First-principles data

GGA-PBE run on WC-type NbN (P-6m2, hexagonal), (11-20) slab, 7.3 Å film finished: work function = 4.01 eV [expt.: NbN (phase not stated): work function = 3.92 eV]
GGA-PBEsol run on NiCu2 intermetallic, film, in (010) orientation,, about 11 Å thick, with Fe for the outermost Cu finished: work function = 4.76 eV